First-principles data

Compound & Symmetry & Functional & Remark & DOS within ~0.4 eV of E$_{F}$ [states/eV per atom] \\
\hline
V4Te7Se & P3m1 & HSE06+D3(BJ) & doubtful: the cells may differ in a second way, such as a distortion that only some of them made, so their differences needn't come from the stated change & 0.287 \\